Calculated properties

HSE run on H interstitial near the interface between HfO2 and Ga-terminated GaAs(001), 0.1 Å into the amorphous HfO2 from interface 2, the lower cation-terminated (001) face of GaAs against HfO2, bonded to 1 O at charge +1, bonded to 1 Ga + 1 Hf at charge -1, Fermi level at the VBM of GaAs, against H2 molecules (remark: one site in one model; the H stays a proton, with its electrons on the stack's own atoms; not checked against measurements) finished: E_form(q = 0) = 1.25 eV
r²SCAN+rVV10 run on Sr/Nb co-doped tetragonal HfO2 (P42/nmc) with 3.12% Sr and 6.25% Nb on the cation sites, stress-free, one quasi-random Hf29Nb2SrO64 cell (remark: this method missed its lab check; the tetragonal cell is distorted, and is tetragonal only on average) finished: relative energy with respect to the ferroelectric Pca2_1 phase = 45.2 meV per formula unit
HSE06 ΔSCF on r²SCAN+rVV10 geometries run on fluorinated m-HfO2(001) with 7.6 bridging F/nm², Zn atom (bonded to 2 C, and to O of the surface) of intact adsorbed ZnEt2, coverage 0.95 per nm² (remark: not checked against measurements; one of several forms of this termination; the surface is metastable, as it has a lower form) finished: Zn 2p3/2 core-level shift vs. Zn bonded to 2 C in gas-phase diethylzinc = -1.09 eV
ωB97M-V//r²SCAN+rVV10 run on GaF3(01-12) (5-fold-coordinated site), reaction Ga(N2H4)* + 3 F* → Ga vacancy + GaF3(N2H4)(g) at a top Ga atom (originally bonded to 5 F), 2.01 nm² cell (remark: not checked against measurements) finished: energy change on desorption of the etch product = 5.35 eV
PBEsol on HSE06 geometries run on 3C-SiC in F-43m, Mn on Si's site, 3C polytype, charge -1, spin 2, about Cs symmetry, nucleus: C with 3 Si at 1.82 to 1.85 Å and 1 Mn at 2.02 Å, 2.02 Å from the atom with the most spin finished: isotropic HFCC for ¹³C = -7.04 MHz, axial component b of the carbon-13 hyperfine tensor (A∥ = a + 2b) = -0.90 MHz, spin density integrated over the atom's Voronoi cell = 0.027 electrons
PBEsol on r²SCAN+rVV10 geometries run on a shorted capacitor of polar (Pca21) ZrO2 (001) between Mo(110) electrodes, 8 cation planes thick, bcc Mo strained to fit the film, abrupt single-domain model, polarization counted from cubic fluorite, with 1 O removed for each outermost cation at its top interface, polarized toward the top interface (remark: the same calculation in HSE06 missed its lab check) finished: n-type SBH (polarization away from the interface) = 1.08 eV, EC − EF at the interface that the polarisation points towards = 0.35 eV, depth of the valence-band maximum below the electrode Fermi level (P away from the interface) = 2.77 eV, hole SBH at the interface on the head side of the polarization vector = 3.50 eV
r²SCAN molecular dynamics run on dimerized Si(100) (2×1) with a single Br chemisorbed on every dimer atom, one impact of a neutral 50 eV Ar atom, incident along the normal, on a line that passes 0.93 Å from Br 2.1 Å above the top and 0.70 Å from Si at the top, slab at 0 K (remark: not checked against measurements; one trajectory, not a mean) finished: E_kin(reflected Ar) = 1.61 eV, reflected Ar energy as a percentage of its incident energy = 3.2 %, kinetic energy of the Br ejected from the front = 5.96 eV, exit angle of the Br ejected from the front (from the normal) = 53 degrees, exit angle of the scattered Ar from the surface normal = 21 deg, change in flight direction of the Ar projectile on reflection = 159 deg
ωB97M-V/SMD//B3LYP-D4 run on In-O bond scission in In(OH)2(H2O)-OSi(OH)3 (In silicate cluster model) by H2O2 in water without O-O bond cleavage, 3 further explicit waters, etchant at 1 mol/L, a path on which the metal first binds the new group (remark: this method missed its lab check; a structure keeps a stray imaginary mode; the metal has fewer neighbors than in many solids, so may react far more easily than its film; the metal may hold too few waters; ωB97M-V's barriers on metals are below measured ones; forms with a further bridge, which can be much lower, were left out) finished: gas-phase electronic contribution to the activation free energy at 25 °C = 45.9 kJ mol⁻¹, implicit solvation term in ΔG‡ (25 °C) = -4.1 kJ mol⁻¹, zero-point energy contribution to the Gibbs free energy of activation at 25 °C = -1.6 kJ mol⁻¹, thermal enthalpy component of the free energy barrier at 25 °C = -3.0 kJ mol⁻¹, entropic barrier −TΔS‡ at 25 °C = 5.6 kJ mol⁻¹
r²SCAN run on amorphous In-Ga-O with In:Ga = 1:2, In atom (bonded to 5 O and 1 H; to 6 O without the defect; 2.09 Å from the defect) at interstitial H (charge -1; as H on metal; nearest metals Ga at 1.8 Å, In at 2.1 Å, In at 2.4 Å, In at 3.3 Å and Ga at 3.5 Å) (remark: such values missed their lab check, which had only other elements; a learned potential made the glass; usually not the lowest form at this charge; includes a lasting rearrangement of the glass) finished: ¹¹⁵In NQCC (C_Q) = -231 MHz, η (EFG) = 0.59
rev-vdW-DF2 run on Cl occupying a subsurface interstitial site under the tetragonal MoSi2(110) surface with mixed Mo/Si termination, 1.9 Cl atoms/nm², most stable site 2.15 to 4.3 Å deep (remark: metastable, as a structure with a displaced host atom lies over 1 eV lower) finished: frozen-host frequency of the lowest-lying of the three vibrational modes of the chlorine atom = 236 cm^-1, vibrational wavenumber of Cl in the frozen host (intermediate mode of three) = 331 cm^-1, highest of three vibrational eigenfrequencies with only the Cl atom free to move = 493 cm^-1
ωB97M-V/SMD//B3LYP-D4 with no outer waters run on ligand substitution reaction [Bi(C3H4N2)(H2O)7]³⁺ + C3H4N2 → [Bi(C3H4N2)2(H2O)6]³⁺ + H2O in water, ligand, in any protonation state: pyrazole (remark: this method missed its lab check; the method's mean absolute error on like measurements is 9.3 log units) finished: common logarithm of the equilibrium binding constant at 25 °C = -1.1, standard reaction Gibbs energy at 25 °C = 6.3 kJ mol⁻¹
PBEsol on rescaled r²SCAN geometries run on Ag in Fm-3m, free-standing 1.19 nm thick (111) film, 5 atomic layers, with 6.9 O atoms/nm² adsorbed in an ordered layer on the top face, 300 K, current along [1-21] (remark: not checked against measurements) finished: ballistic conductance per width G/W at -0.2 eV relative to the Fermi level = 8.66 G₀/nm, ballistic conductance per width G/W at -0.1 eV relative to the Fermi level = 8.85 G₀/nm, ballistic conductance per width G/W at +0.1 eV relative to the Fermi level = 10.8 G₀/nm, ballistic conductance per width G/W at +0.2 eV relative to the Fermi level = 9.65 G₀/nm